Calculated properties

compound & system & functional & remark & reaction barrier referenced to the separately adsorbed reactants [eV] \\
\hline
reaction Ir(hfac)(CO)2* + O* → Ir(CF3C(O)CC(CF3)O)(CO)2* + OH* on Ir(211) & hfac: hexafluoroacetylacetonate & r²SCAN+rVV10//rev-vdW-DF2 & the same calculation in rev-vdW-DF2 missed its lab check & 2.29 \\
elementary step CH3CH2OH* + F* ⟶ CH3CH2O* + HF* on F-precovered Mo(110) at 10.7 F per nm² & slab area 1.12 × 10⁻¹⁴ cm² per cell & optB88-vdW//rev-vdW-DF2 & the same calculation in rev-vdW-DF2 missed its lab check on clean surfaces' barriers; the layer rearranges into a higher form than its reference, and a lower one may exist; the layer has a lower arrangement that the search missed & 0.89 \\
Al(CH3)3* + TaCl5* → Al(CH3)3Cl* + TaCl4* on Al3Ta(110) (Al termination) & - & RPBE//rev-vdW-DF2 & further bonds break past the saddle & 0.79 \\
conversion of adsorbed Rh(CH3)Cl2 and adsorbed hydrogen into adsorbed RhCl2 and adsorbed CH4 on Rh(111) & - & r²SCAN+rVV10//rev-vdW-DF2 & the same calculation in rev-vdW-DF2 missed its lab check; the slab's lower magnetic state isn't used & 0.70 \\